Calculated properties

crystal, symmetry, case, method, remark, result
BaAgPb6, #123, -, DFT (r2SCAN), -, density of states within about 0.4 eV of the Fermi level 0.372 states/eV per atom
Ru3Co3Ni2Al4, P2/m, -, DFT (r2SCAN), -, net magnetic moment 0.31 μB per atom
NiTaO4, #109, "(110) surface, 9.3 Å film", PBEsol+U, doubtful: it includes the strain energy of another functional's geometry, surface energy 0.96 J/m²
BiSb3Se4Te2, #8, -, r2SCAN+D3(BJ), -, volume 29.4 Å³ per atom
Sr2CoCuP2, #187, "(11-20) surface, 7.8 Å film", HSE12s, doubtful: it includes the strain energy of another functional's geometry, surface energy 0.45 J/m²
In9SnBi2, #123, "neutral antisite In on the Bi sublattice, 24-atom cell", DFT (r2SCAN), "doubtful: the cells may differ in a second way, such as a distortion that only some of them made, so their differences needn't come from the stated change", largest shift of a host atom 0.532 Å
Cd3Zn4Te7, #1, "As substitutional on Te (site 3 of 7), 1 in 14", r2SCAN+D4, doubtful: it includes the strain energy of another functional's geometry, substitution energy 1.41 eV
Hf2CSe MAX phase, -, "(11-20) surface, 8.5 Å film", rev-vdW-DF2, doubtful: it includes the strain energy of another functional's geometry, surface energy 2.41 J/m²
ScAgTe2, P-3m1, "(10-10) surface, 10.8 Å film", hybrid DFT (HSE06), -, electron affinity 4.35 eV
LaO2, C2/m, "(010) surface, 4.1 Å film", DFT (PBEsol), -, ionization potential 4.12 eV
Mg2SnZnO4, #25, "Al substitutional on Zn, 1 in 4", rVV10, -, substitution energy -2.09 eV
LiNbO3-type ZnTiO3, #161, "Mo substitutional on Zn, 1 in 8", hybrid DFT (HSE06), doubtful: it includes the strain energy of another functional's geometry, substitution energy 1.07 eV
SrW4O12, #229, "neutral W self-interstitial, 34-atom cell, from the pure elements", PET-MAD-S 1.6 (machine-learned potential), doubtful: the cell's symmetry or starting geometry may have kept it from a lower structure, formation energy 5.64 eV
V6IrNi, #200, "Co substitutional on Ni, 1 in 4", DFT (r2SCAN), -, density of states within about 0.4 eV of the Fermi level 0.931 states/eV per atom
LaPd4In2, -, "film, in (101) orientation,, about 9 Å thick (on the ordered crystal's own axes), with Cd for the outermost In", hybrid DFT (HSE06), -, work function 4.29 eV
Nb6MoRu, #139, "(100) surface, 9.1 Å film", hybrid DFT (HSE06), -, density of states within about 0.2 eV of the Fermi level 0.726 states/eV per atom
LaCoNiP2, I-4m2, "(100) surface, 5.7 Å film", BEEF-vdW, doubtful: it includes the strain energy of another functional's geometry, surface energy 1.36 J/m²
SbVS4, #10, -, r2SCAN+D3(BJ), -, formation energy -0.64 eV per atom
Li6Ba4TaNbN8, C2, -, hybrid DFT (HSE06), -, density 5.317 g/cm³; mean distance to the nearest neighbour 2.145 Å; lattice constant a 11.21 Å; lattice constant b 5.638 Å; lattice constant c 11.02 Å; β of the conventional cell 118.9 °
Pd5S2, #15, "(001) surface, 10.7 Å film", PET-OMAD-S (machine-learned potential), -, surface energy 0.90 J/m²
TaMoS2Se2, #26, "atomically thin sheet, 1 layer", r2SCAN+rVV10, -, density of states within about 0.2 eV of the Fermi level 0.449 states/eV per atom
ordered Mg0.2Cd0.8S, #119, -, hybrid DFT (HSE06), -, calculated band gap 2.43 eV
AgAl5, #164, -, DFT (PBEsol), -, lowest optical phonon at the zone centre (negative if imaginary) 63.17 cm⁻¹
MgPtPdAl, #216, "(110) surface, 8.7 Å film", DFT (r2SCAN), -, work function 4.48 eV
RbBa2TaO5, Immm, "(100) surface, 4.0 Å film", MACE-MPA-0+D3(BJ) (machine-learned potential), -, surface energy 0.57 J/m²
ordered GaP0.625Sb0.375, #146, "neutral antisite Sb on the Ga sublattice (next to 4 P), 32-atom cell, from the pure elements", optPBE-vdW, doubtful: it includes the strain energy of another functional's geometry, formation energy 0.94 eV
Zr3O2, #167, -, MACE-MPA-0 (machine-learned potential), -, formation energy -2.15 eV per atom
Ir2InO6, #162, "neutral He in an interstitial position, 27-atom cell", DFT (r2SCAN), -, largest shift of a host atom 0.057 Å
ScTi4In5, #123, "(110) surface, 8.5 Å film", DFT (r2SCAN), doubtful, spin polarisation near the Fermi level 10.80 %; largest spin moment on one atom 1.097 μB
rock-salt PbTe, #225, "Ti substitutional on Pb, 1 in 16", r2SCAN+rVV10, "doubtful: the run may have ended in a false, metastable or unconverged electronic or spin state", substitution energy 0.54 eV
RuRh2Co, #123, "(110) surface, 3.7 Å film", HISS, "doubtful: the run may have ended in a false, metastable or unconverged electronic or spin state", density of states within about 0.2 eV of the Fermi level 0.289 states/eV per atom; spin polarisation near the Fermi level -12.01 %; largest spin moment on one atom 2.496 μB
YAuAgAl, #216, -, DFT-LDA, -, density of states within about 0.4 eV of the Fermi level 0.387 states/eV per atom